r2SCAN+rVV10 run on O dangling bond on an O with a single Hf neighbor near the interface of amorphous HfO₂ on single-layer WSe₂, d_int = 1.3 Å (in a-HfO₂, from interface #1) (remark: one site in one model; one charge is only metastable; the same calculation in HSE06 missed its lab check) finished: CTL (+1/-1) referenced to the VBM of single-layer WSe₂ = -0.13 eV, CTL (0/-1) referenced to the VBM of single-layer WSe₂ = -0.38 eV
r2SCAN+rVV10 run on O dangling bond on an O with a single Al neighbor near the interface of amorphous Al₂O₃ on single-layer WSe₂, d_int = 1.2 Å (in a-Al₂O₃, from interface #2) (remark: one site in one model; one charge is only metastable; the defect moves or rebonds away from this site; the same calculation in HSE06 missed its lab check) finished: CTL (0/-1) referenced to the VBM of single-layer WSe₂ = -1.59 eV